Calculated properties

AuAl2 on InP(001) by DFT (r2SCAN) -> interface energy 0.704 J/m²